## GaInO₄Zn (R3m, rhombohedral), Mg atom occupying an In lattice site (MgIn), ordered cell, defect charge -1
PBEsol results
magnesium–oxygen distance for the 3 closest oxygen neighbors: 2.15 Å
Mg–O bond-stretching force constant (3 nearest O neighbours): 1.0 eV/Å²
d(Mg–O) for the 4th–6th nearest O atoms: 2.16 Å
Mg–O stretching force constant for the 4th to 6th nearest O atoms: 0.9 eV/Å²

## c-In₂O₃, Mg atom occupying an In lattice site (MgIn), -1 charge state, on the C2 indium site
HSE06 results
magnesium–oxygen distance for the 2 closest oxygen neighbors: 2.10 Å
Mg–O bond-stretching force constant (2 nearest O neighbours): 1.7 eV/Å²
magnesium–oxygen separation for the 3rd to 6th closest neighbouring oxygen atoms: 2.20 Å
Mg–O bond-stretching force constant k (3rd–6th closest O atoms): 0.0 eV/Å²

## monoclinic HfO₂, Mg atom occupying a Hf lattice site (MgHf), charge state -2
HSE06 results
nearest-neighbor Mg–O distance: 2.01 Å
bond-stretching force constant k between Mg and its nearest O neighbor: 3.3 eV/Å²
Mg–O distance to the 2nd nearest O atom: 2.07 Å
radial Mg–O force constant kr (2nd closest neighbouring O atom): 1.7 eV/Å²
Mg–O distance (3rd nearest O atom): 2.13 Å
spring constant for stretching between magnesium and the 3rd closest oxygen atom: 0.7 eV/Å²

## wurtzite BeO (P6₃mc, hexagonal), Mg atom occupying a Be lattice site (MgBe), charge state -2
HSE06 results
magnesium–oxygen distance for the 2 closest oxygen neighbors: 1.83 Å
Mg–O bond-stretching force constant (2 nearest O neighbours): 14.6 eV/Å²
Mg–O distance (3rd nearest O atom): 1.87 Å
spring constant for stretching between magnesium and the 3rd closest oxygen atom: 11.0 eV/Å²
4th shortest Mg–O interatomic distance: 1.90 Å
spring constant along the line from magnesium to the 4th closest oxygen atom: 9.1 eV/Å²

## beta-Ga₂O₃, Mg atom occupying a Ga lattice site (MgGa), Ga_oct site, defect charge -1
PBEsol results
d(Mg–O) for the 5th–6th nearest O atoms: 2.14 Å
Mg–O stretching force constant for the 5th to 6th nearest O atoms: 1.3 eV/Å²